NiPdCu2 [P4/mmm] / r2SCAN meta-GGA / magnetization M: 0.00 μ_B/atom
Y4AuTe3 [Cmmm] / r2SCAN+rVV10 / shear elastic modulus: 31 GPa / E: 79 GPa
MgO [P42/mnm] / r2SCAN meta-GGA / magnetization M: 0.00 μ_B/atom
SrRu2Te5 [P2_1/c] / r2SCAN meta-GGA / mean atomic volume: 27.4 Å3/atom
Pt2Al3Si [Pn-3m] / DFT (PBEsol) / density ρ: 8.32 g/cc / decomposition energy (negative if stable): -3 meV atom⁻¹ / electronic DOS g(EF): 0.32 per eV per atom
ScGaSb2 [P3m1] / r2SCAN+rVV10 / magnetization M: 0.00 μ_B/atom
MgNb2N4 [P4122] / r2SCAN meta-GGA / mean atomic volume: 11.9 Å3/atom
FeRe2N3 [P4/mmm], non-spin-polarized / r2SCAN meta-GGA / ΔEf: 0.12 eV atom⁻¹